First-principles data

CdHgSeTe (space group R3m, No. 160), +1% axial strain in the [0001] direction; LDA; strain energy: 0.562 meV atom⁻¹; uniaxial stress (tension positive): 0.590 GPa
Nb3WO8 (space group Cmmm, No. 65), -2% isotropic strain within the (010) plane; PET-OMat-S (machine-learned potential); strain energy: 15.51 meV atom⁻¹; half-trace of the in-plane stress tensor (compression negative): -10.63 GPa